First-principles data

Within r²SCAN+SOC, a vanadium-on-tungsten substitution in rhombohedral Ta$_{2}$W$_{2}$Mo in R$\bar{3}$m, rhombohedral (substituted fraction x = 1/14) (remark: doubtful: it includes the strain energy of another functional's geometry) is found to have a substitution energy of 0.25 eV.
A tantalum-on-copper substitution in stannite Cu$_{2}$CdSnTe$_{4}$ (substituted fraction x = 1/8) was studied in GGA-PBEsol (remark: doubtful), where its substitution energy equals 2.11 eV.
Within GGA-PBEsol, an aluminum-on-carbon substitution (site 1 of 2) in monoclinic Y$_{2}$C$_{3}$N$_{6}$ in C2/m, monoclinic (substituted fraction x = 1/9) is found to have a substitution energy of 1.89 eV.
Within r²SCAN, a germanium-on-tungsten substitution in sanmartinite (ZnWO$_{4}$) (substituted fraction x = 1/4) (remark: doubtful) is found to have a substitution energy of 6.65 eV.
A tungsten-on-hafnium substitution (14-fold site) in rhombohedral Hf$_{3}$Ru$_{4}$Al in R$\bar{3}$m, rhombohedral (substituted fraction x = 1/12) was studied in r²SCAN, where its substitution energy equals 1.25 eV.
A sulfur-on-tellurium substitution in cubic Sr$_{4}$BiTe$_{3}$ in Pm$\bar{3}$m, cubic (substituted fraction x = 1/12) was studied in GGA-PBEsol, where its substitution energy equals -0.52 eV.
Within r²SCAN+rVV10, a lead-on-aluminum substitution (next to 10 Al, 1 Mo and 1 Ta) in triclinic TaMoCo$_{3}$Al$_{7}$ in P1, triclinic (substituted fraction x = 1/21) is found to have a substitution energy of 1.97 eV.
Within r²SCAN+rVV10, Al substituting for In (site 2 of 2) in InGaSb2 in Pmn21 (1 in 8) (remark: doubtful: it includes the strain energy of another functional's geometry) is found to have a substitution energy of -0.06 eV.
A tantalum-on-vanadium substitution (site 3 of 3) in trigonal V$_{10}$Si$_{6}$C in P$\bar{3}$1m, trigonal (substituted fraction x = 1/20) was studied in optB88-vdW (remark: doubtful: it includes the strain energy of another functional's geometry), where its substitution energy equals -0.18 eV.
Within r²SCAN, a zinc-on-cobalt substitution (site 1 of 4) in trigonal Sc$_{3}$Co$_{8}$Sn in P3m1, trigonal (substituted fraction x = 1/24) is found to have a substitution energy of -0.07 eV.
Mo substituting for V in V3Ni in Pm-3n (1 in 24) was studied in r²SCAN+SOC (remark: doubtful: it includes the strain energy of another functional's geometry), where its substitution energy equals 0.36 eV.
A mercury-on-gallium substitution in tetragonal MnGaGe in P4/nmm, tetragonal (substituted fraction x = 1/8) was studied in GGA-PBEsol, where its substitution energy equals 0.97 eV.